formula, symmetry, theory, formation energy [eV per atom]
InAlS3, P63/mmc, GGA-PBEsol, -0.76